compound	symmetry	system	theory	result
WRu$_2$Ag	Fm-3m	-	WC	electronic density of states near the Fermi level (within about 0.2 eV) 0.942 states/eV per atom; mean Fermi speed 3.313 10⁵ m/s
TaGe3	I4/mmm	-	DFT (LDA)	electronic density of states near the Fermi level (within about 0.2 eV) 0.687 states/eV per atom; mean Fermi speed 5.529 10⁵ m/s
Ti$_4$CN$_3$	Pm-3m	-	DFT-PBEsol	electronic density of states near the Fermi level (within about 0.2 eV) 0.363 states/eV per atom; modulus of rigidity (Hill average) 214.8 GPa; modulus of elasticity (Hill average) 518.3 GPa; elastic stiffness c11 646.4 GPa; elastic stiffness c12 118.5 GPa; elastic stiffness c44 187.1 GPa
CaGe	Cmcm	using the CaSi cell parameters	PBE+D3(BJ)	electronic density of states near the Fermi level (within about 0.2 eV) 0.433 states/eV per atom; mean Fermi speed 4.190 10⁵ m/s
γ-TiAl	P4/mmm	-	vdW-DF-cx	electronic density of states near the Fermi level (within about 0.2 eV) 0.908 states/eV per atom; mean Fermi speed 3.665 10⁵ m/s; Drude plasma energy ħω_p averaged over directions 4.877 eV; intraband plasma energy for polarisation parallel to the basal plane 5.055 eV; free-carrier plasma energy in the c direction 4.500 eV; orientationally averaged ρλ figure of merit 8.768 10⁻¹⁶ Ω m²
Ga$_2$CS	P6$_3$/mmc	using the Ti$_2$CS cell parameters	DFT (r2SCAN)	electronic density of states near the Fermi level (within about 0.2 eV) 0.133 states/eV per atom
hexagonal close-packed Lu	-	-	DFT (r2SCAN)	electronic density of states near the Fermi level (within about 0.2 eV) 1.662 states/eV per atom; mean Fermi speed 3.009 10⁵ m/s
ordered GaP$_{0.5}$Sb$_{0.5}$	R-3m	-	PW91	electronic density of states near the Fermi level (within about 0.2 eV) 0.421 states/eV per atom; mean Fermi speed 9.495 10⁵ m/s; Drude plasma energy ħω_p averaged over directions 7.859 eV; intraband plasma energy for polarisation parallel to the basal plane 8.028 eV; free-carrier plasma energy in the c direction 7.510 eV; orientationally averaged ρλ figure of merit 8.906 10⁻¹⁶ Ω m²